Compound	Symmetry	Case	Theory	Remark	Result
tetragonal SrCaRu<sub>2</sub>O<sub>6</sub>	I-42m, tetragonal	+0.5% biaxial strain in the (001) plane	GGA-PBE	-	strain along the (001) plane normal -0.360 %
tetragonal In<sub>2</sub>AlSbAs<sub>2</sub>	I-4m2, tetragonal	-	GGA-PBE	doubtful	C<sub>44</sub> 31.83 GPa; isotropic Poisson ratio (VRH) 0.287; estimated Vickers hardness (empirical correlation) 3.671 GPa; aggregate compressional wave velocity V<sub>P</sub> 4.048 km s⁻¹; transverse wave speed c<sub>T</sub> in a polycrystalline solid 2.214 km s⁻¹; Debye temperature (elastic) 237.9 K